Calculated properties

RbNbS2 (R3m) by r2SCAN+rVV10 (remark: or more) -> heaviest principal electron mass 50 mₑ
indium monobromide (I4_1/amd) by r2SCAN+rVV10 -> maximum eigenvalue of the hole effective-mass tensor 15.73 mₑ, splitting between the top two valence bands at the VBM 1.10 eV, smallest splitting between the lowest and next conduction bands near the conduction band minimum 1.05 eV, smallest separation ΔE_min to the next band for near-edge hole states 0.76 eV, heavier-carrier mean m* 0.38 mₑ